crystal & space group & method & remark & result \\
\hline
Ba$_{3}$SrZn$_{2}$W$_{2}$O$_{12}$ & R3m & r2SCAN & signs depend on the cell's orientation & r$_{22}$^el -0.04 pm/V; r$_{33}$^el 0.05 pm/V; r$_{51}$^el -0.01 pm/V; r$_{13}$^el -0.01 pm/V \\
Pb3Zr2TiO9 & Cm & r2SCAN & signs depend on the cell's orientation & r$_{53}$^el 0.90 pm/V; r$_{11}$^el 0.99 pm/V; r$_{33}$^el -0.25 pm/V; r$_{23}$^el -0.32 pm/V; r$_{42}$^el -0.32 pm/V; r$_{31}$^el 0.84 pm/V \\
Nowotny–Juza LiZnP & - & r2SCAN & signs depend on the cell's orientation & r$_{41}$^el 2.55 pm/V \\
In$_{4}$AsP$_{3}$ & Amm2 & r2SCAN and r2SCAN+rVV10 & signs depend on the cell's orientation & r$_{42}$^el -3.66 pm/V; r$_{23}$^el -3.65 pm/V; r$_{51}$^el 3.62 pm/V; r$_{13}$^el 3.60 pm/V; r$_{33}$^el -0.09 pm/V \\
ferroelectric Sn$_{2}$P$_{2}$S$_{6}$ & - & r2SCAN & signs depend on the cell's orientation & r$_{21}$^el -0.71 pm/V; r$_{51}$^el 0.69 pm/V; r$_{33}$^el 1.85 pm/V; r$_{42}$^el 0.57 pm/V; r$_{62}$^el -0.68 pm/V; r$_{31}$^el -0.47 pm/V \\
ZnInAlS$_{4}$ & I-4 & r2SCAN & signs depend on the cell's orientation & r$_{41}$^el -1.66 pm/V; r$_{63}$^el -1.62 pm/V; r$_{51}$^el -0.36 pm/V; r$_{13}$^el -0.35 pm/V \\
ZnIn$_{2}$Te$_{2}$Se$_{2}$ & P1 & r2SCAN and r2SCAN+rVV10 & signs depend on the cell's orientation & r$_{63}$^el -4.28 pm/V; r$_{52}$^el -4.27 pm/V; r$_{41}$^el -4.13 pm/V; r$_{43}$^el -0.68 pm/V; r$_{32}$^el -0.69 pm/V; r$_{42}$^el 0.24 pm/V \\
AsPS$_{3}$ & Ima2 & r2SCAN and r2SCAN+rVV10 & signs depend on the cell's orientation & r$_{33}$^el 7.25 pm/V; r$_{42}$^el -0.68 pm/V; r$_{51}$^el -0.37 pm/V; r$_{23}$^el -0.64 pm/V; r$_{13}$^el -0.23 pm/V \\
wurtzite CdS & P63mc & r2SCAN and r2SCAN+rVV10 & signs depend on the cell's orientation & r$_{33}$^el -1.74 pm/V; r$_{13}$^el 0.93 pm/V; r$_{51}$^el 0.91 pm/V \\
ScNbIr2Sb2 & No. 31 & r2SCAN & signs depend on the cell's orientation & r$_{33}$^el 0.48 pm/V; r$_{13}$^el -0.57 pm/V; r$_{51}$^el -0.58 pm/V; r$_{42}$^el 0.56 pm/V; r$_{23}$^el 0.56 pm/V \\
Ba2Se3S & P1 & r2SCAN and r2SCAN+rVV10 & signs depend on the cell's orientation & r$_{22}$^el 0.26 pm/V; r$_{31}$^el -0.30 pm/V; r$_{11}$^el -0.13 pm/V; r$_{12}$^el 0.14 pm/V; r$_{13}$^el 0.11 pm/V; r$_{63}$^el 0.00 pm/V \\
6H-ZnSe & - & r2SCAN & signs depend on the cell's orientation & r$_{33}$^el -2.53 pm/V; r$_{13}$^el 1.20 pm/V; r$_{51}$^el 1.19 pm/V \\
Zr$_{2}$RuPtSb$_{2}$ & I-42d & r2SCAN & signs depend on the cell's orientation & r$_{63}$^el -0.78 pm/V; r$_{41}$^el -0.78 pm/V \\
Mg$_{2}$Cd$_{3}$TeS$_{4}$ & I-4m2 & r2SCAN and r2SCAN+rVV10 & signs depend on the cell's orientation & r$_{13}$^el 1.41 pm/V; r$_{51}$^el 1.47 pm/V \\
chalcopyrite LiGaTe$_{2}$ & - & r2SCAN and r2SCAN+rVV10 & signs depend on the cell's orientation & r$_{63}$^el -4.60 pm/V; r$_{41}$^el -4.25 pm/V \\
In$_{2}$AlAsSe$_{3}$ & Cm & r2SCAN and r2SCAN+rVV10 & signs depend on the cell's orientation & r$_{42}$^el -3.99 pm/V; r$_{23}$^el -4.08 pm/V; r$_{11}$^el 3.54 pm/V; r$_{31}$^el -1.59 pm/V; r$_{51}$^el 1.87 pm/V; r$_{53}$^el -1.71 pm/V \\